Computed values

Formula; Symmetry; Case; Theory; Remark; Result
UBi2O6 (uranium bismuth oxide); No. 164; (10-11) slab, thickness t = 9.5 Å; GGA-PBEsol; -; specific surface energy 0.42 J/m2
intermetallic MnFe2Pt2Ni; No. 123; (110) slab, thickness t = 3.8 Å; GGA-PBEsol; not the ground state; calculated band gap 0.00 eV